Computed values

## SmMgAl4 (F-43m)
r2SCAN meta-GGA results
density: 3.93 g cm⁻³
energy above the lowest-energy combination of other phases: 81 meV/atom
N(EF): 0.87 per eV per atom

## Th2TlH4 (I4/mcm)
r2SCAN+rVV10 results
density: 11.33 g cm⁻³
energy above the lowest-energy combination of other phases: -22 meV/atom
E_coh: 4.03 eV/atom
N(EF): 0.19 per eV per atom